Task: estimate the harmonic transition-state theory on RPBE//rev-vdW-DF2 result for HN(CH3)2* dissociation to N(CH3)2* + H* on the (110) face of Al-terminated D0₂₃ (ZrAl3-type) ZrAl3.
Answer: log10 kf(200 °C) in s⁻¹ 4.4, log10 kf(300 °C) in s⁻¹ 6.0, log10 kf(400 °C) in s⁻¹ 7.1, log10 kb (s⁻¹ per site, unit coverages) at 300 °C 1.3 and log10 of the reactive sticking coefficient at 300 °C -6.0

Q: What does BEEF-vdW on rescaled rev-vdW-DF2 geometries give for Pd_Ir in IrSi(011) (Si-terminated, site depth 3.5 Å) (axes b < a < c) (remark: the same calculation in rev-vdW-DF2 missed its lab check on pure metals)?
A: The substitutional energy of Pd at the Ir site (μ_Pd and μ_Ir from the pure solids) is 0.04 eV.

Q: What does rev-vdW-DF2//r2SCAN+rVV10 give for the etch step (*Br)(*SbH)GaBr2 → the surface without it + GaBr3(g) (GaBr3 leaving; once the site has reacted with 3 HBr) on unpassivated GaSb(110) surface (1.58 nm² cell) (remark: not checked against measurements)?
A: The ΔE_rxn (to separated products) is 1.28 eV.

Task: estimate the hybrid DFT (HSE06) result for Cu_i near the a-HfO2/a-In3GaZn2O8 interface (0.5 Å into the amorphous In3GaZn2O8 from interface 2, bonded to 4 O + 1 Zn at charge +3, bonded to 2 O + 1 Zn at charge +1) (remark: one site in one model; this method missed its lab check).
Answer: A_iso(63Cu) of the atom with the highest spin population, q = +2 -258.0 MHz

Task: estimate the r2SCAN on HSE06 geometries result for a Sb_N center in AlN (charge +3, spin 3/2, about C3v symmetry, nucleus: Al with 3 N at 1.82 to 1.83 Å and 1 Sb at 2.55 Å, 2.55 Å from the atom with the most spin, mean of 3 alike) (remark: the ground state is unsure).
Answer: quadrupole coupling constant CQ(²⁷Al) 21.0 MHz and Voronoi atomic spin population ρ 0.113 electrons

Q: What does DFT (r2SCAN) give for an N atom (bonded to 4 Ta at 2.03 to 2.38 Å and 1 La at 2.51 Å; bonded to the added La; in the electrode's outer plane) at La on Ta's site (0.8 Å outside the electrode's outer plane) in a stack of amorphous Al2O3 between TaN(001) electrodes with 4.8 more O per nm² (remark: one small model of the interface; the stack has a lower, rebuilt form; includes a wider rearrangement of the stack; atoms move off their sites)?
A: The ground-state Bader charge of N is -1.73 e.

Task: estimate the r2SCAN-D4/SMD//B3LYP-D4 result for Si–C bond cleavage in the low-k organosilicate cluster model Si(OH)F2–CH3 by F⁻ with NH4⁺ in aqueous solution (3 further explicit waters, etchant at 1 mol/L, its parts already together, associative path) (remark: this method missed its lab check).
Answer: Gibbs free energy of the third intermediate (adduct) relative to the separated reactants at 25 °C 54.2 kJ/mol, Gibbs energy of the fourth transition state relative to the separated reactants (Si-C breaks and H transfer, 25 °C) 134.6 kJ/mol and Gibbs free energy of the product complex relative to the separated reactants at 25 °C -97.4 kJ/mol

Q: What does r2SCAN+rVV10 with PBEsol's Born charges and ε∞ give for perovskite SrZrO3 with 1 Ga for Zr and 1 interstitial H in 8 formula units (lowest arrangement found, stress-free, space group P1, pseudocubic axes a ≤ b ≤ c, single domain at 0 K and fixed strain) (remark: this method missed its lab check; the cell is polar, so this may be a frozen ferroelectric's response)?
A: The minimum eigenvalue of the total (electronic + ionic) dielectric tensor is 27.6, the intermediate principal component of the diagonalized static dielectric tensor is 30.0 and the max. principal static k-value is 38.7.

Task: estimate the r2SCAN+rVV10 result for the removal of one surface atom as NH3(g) on β-Si3N4(10-10) with 4.5 NH2 and 4.5 NH per nm², after adsorbing 4.5 HCl per nm² (1.32 nm² cell) (remark: not checked against measurements; an upper bound).
Answer: ΔE_removal at the most favorable site found, with any ligands drawn from the surface 1.54 eV

Q: What does r2SCAN with a full core hole give for an O atom (neighbours In at 2.03 Å (which has 6 O), In at 2.04 Å (5 O), In at 2.10 Å (5 O)) in In-Zn-O in the amorphous phase (In:Zn at. ratio 5:1) (defect-free, quenched sample 3, 1 eV broadening, energy scale calibrated to ZnO's measured peak) (remark: such values missed their lab check; a learned potential made the glass)?
A: The O K-edge absorption onset at a cross section of 0.25 Mb is 531.49 eV, the O K-edge XAS centroid (528–548 eV) is 538.47 eV, the O K-edge XANES peak energy (peak 1 of 3) is 536.2 eV, the E_peak (O K-edge XAS, 2nd of 3 peaks) is 537.7 eV and the O K-edge photoabsorption peak location (no. 3 of 3) is 546.6 eV.

Q: What does r2SCAN+rVV10 give for Hf0.5Zr0.5O2 in the polar orthorhombic Pca2_1 phase (clamped to the polar phase's (011) plane at +2% biaxial strain, in its own lowest orientation, one quasi-random Hf16Zr16O64 cell) (remark: not checked against measurements)?
A: The shortest edge length of the pseudo-cubic unit cell is 5.046 Å, the intermediate-length cell edge in the pseudocubic setting is 5.083 Å and the largest pseudocubic lattice parameter is 5.355 Å.

Q: What does LAK with a full core hole on r2SCAN geometries give for an O atom (of a hydroxyl; neighbours Zn at 2.02 Å (which has 5 O), In at 2.17 Å (6 O), Zn at 2.18 Å (5 O); H at 0.981 Å; 0.98 Å from the defect) at interstitial H (charge +1; as a hydroxyl; nearest metals Zn at 2.4 Å, Ga at 2.4 Å, In at 2.4 Å, Zn at 2.6 Å and In at 2.7 Å) in amorphous In-Ga-Zn oxide (In:Ga:Zn = 2:1:3) (1 eV broadening, energy scale calibrated to ZnO's measured peak) (remark: not checked against measurements; a learned potential made the glass; includes a lasting rearrangement of the glass)?
A: The cross-section at the top of the only O K-edge NEXAFS peak is 1.43 Mb.

Task: estimate the PBEsol on HSE06 geometries result for Ge on Y's site in cubic Y2O3 (Ia-3) (charge 0, spin 1/2, on the Y site with 6 O at a mean 2.28 Å, about C3 symmetry, nucleus: Y with 6 O at 2.18 to 2.36 Å, 4.22 Å from the atom with the most spin, mean of 3 alike) (remark: this charge is never the stable one).
Answer: Voronoi atomic spin population ρ 0.001 electrons

Task: estimate the rev-vdW-DF2 result for the band of the bend of OH bonded to Si (mixed with the Si-O stretch of OH bonded to Si; 2 modes per cell) at the reacting site before the step O-SiMe3* + InMe3 → O-InMe2* + SiMe4 (earlier: SiMe3(NMe2) binds at O-H and loses NMe2 as HNMe2) on OH-terminated α-cristobalite SiO2(101) with 4.9 single Si-OH groups per nm² (1.6 nm² cell) (remark: not checked against measurements).
Answer: integrated IR absorption intensity per cell, polarised along the surface normal 210 km/mol

Q: What does CCSD(T)//ωB97X-D3(BJ) give for the gas-phase dissociative electron attachment e⁻ + Mo(NtBu)Me → MoMe + NtBu⁻ (remark: not checked against measurements; some of this molecule's thresholds have a large triples correction)?
A: The thermochemical reaction threshold ΔE(0 K) is 4.15 eV.

Q: What does r2SCAN on r2SCAN+rVV10 geometries give for an isolated (0001)-oriented La2O3 film with 6 cation layers, taken from the hexagonal P-3m1 structure (indexed on a 3.9 × 3.9 × 6.1 Å cell, 2×2 cell, bare, doped with 1 Al for La per 53 Å² cell, dopants in the outermost cation layer) (remark: the same calculation in r2SCAN+rVV10 missed its lab check; includes a lasting rearrangement of the host)?
A: The energy change on moving Al from the slab center to the given site (negative if downhill) is -0.341 eV per Al.